Calculated properties

With r2SCAN+rVV10, we obtain for a (110)-oriented surface of simple cubic Sb (top layer half a layer of Sb, then Sb) a work function of 4.37 eV. When Sb (rhombohedral, R-3m) is measured, the work function is 4.55 eV.
Calculations on Cl_O in Sr2Zr7O16 [R-3] (site 18f at 0.01 0.28 0.96) with r2SCAN with HSE06 band edges yield a unpaired electrons (charge +1) of 0.00, a unpaired electrons (charge 0) of 1 and a unpaired electrons (charge -1) of 0.00.
Calculations on a (001)-oriented surface of CuAl3As2Se2 [P-4m2] (top layer half a layer of Cu, then Se, from the bulk band edges) with r²SCAN yield an ionization potential of 4.89 eV.
Calculations on Ag2TeBr6 [R-3] with r2SCAN+rVV10 yield a volume of 29.0 Å³/atom.
Calculations on NiTiTe2 [Pmna] with r2SCAN+rVV10 yield an exfoliation energy of 22.6 meV/Å², an exfoliation energy of 70 meV/atom, a layer states at Fermi level of 0.19 per eV per atom, a layer band overlap of 0.36 eV and a layer work function of 4.72 eV.
Calculations on H_i in BiIn2GaS6 [P2_1/m] with HSE yield a transition level above valence band (+1/-1) of 1.96 eV and a transition level below conduction band (+1/-1) of 0.76 eV.
With DD-RSH-CAM, we obtain for O vacancy in Mg3Nb2O8 [Cmce] (site 8f at 0 0.24 0.23) (remark: further charges may be stable) a transition level above valence band (+2/+1) of 5.50 eV, a transition level below conduction band (+2/+1) of 2.45 eV, a transition level above valence band (+1/0) of 5.66 eV, a transition level below conduction band (+1/0) of 2.29 eV, a transition level above valence band (0/-1) of 6.69 eV and a transition level below conduction band (0/-1) of 1.26 eV.
Calculations on interstitial Te in beta-TeO2 [Pbca] with DD-RSH-CAM (remark: further charges may be stable) yield a transition level above valence band (+4/+2) of 1.46 eV, a transition level below conduction band (+4/+2) of 2.58 eV, a transition level above valence band (+2/0) of 2.57 eV and a transition level below conduction band (+2/0) of 1.48 eV.